Crystal  Symmetry  Case  Theory  Remark  Result
(001)-oriented GdFeO3-type barium zirconium sulfide surface  -  -  r2SCAN+rVV10  -  surface energy 0.76 J/m²
MgCoP4O12  C2/c, No. 15  -  r2SCAN+U  -  theoretical least direct gap 3.83 eV
Ca2Pd4Ge3  Cmcm, No. 63  -  r²SCAN  -  bulk modulus 64 GPa
U2NiC3  Pnma  (001) surface  r²SCAN  on (001), with the saddle 0.13 eV below the gas  barrier to splitting gaseous H2 in r2SCAN 0 eV